Simulation summary

When an O atom (neighbours Ga at 1.83 Å (which has 4 O), Ga at 1.83 Å (4 O), Zn at 2.03 Å (4 O)) in low-density a-InGaZnO<sub>4</sub> model with ρ = 5.24 g·cm⁻³ (pristine, quenched model 4, 1 eV broadening, energies calibrated against the measured ZnO peak) is calculated with r2SCAN with a full core hole (remark: such values missed their lab check; a learned potential made the glass), the onset of the O K-edge absorption (where the cross-section reaches 0.25 Mb) is 532.26 eV, the centroid of the O K-edge absorption (over 528 to 548 eV) is 538.77 eV and the peak energy of the O K-edge absorption (the only peak) is 535.6 eV.